Computed values

ScIn3O6 (R32) (R32 order with 50% unlike pairs) was studied in DFT-PBEsol (remark: doubtful), where its directional harmonic mean hole mass ⟨1/m_h*⟩⁻¹ equals 2.218 m₀.
Cu3PS4 (No. 26) was studied in PET-OMAD-S (machine-learned potential), where its max. Γ phonon freq. (computed cell) equals 474.2 cm^-1 and its energy difference ΔE with respect to the Pmn21 ordered configuration equals 116.4 meV per atom.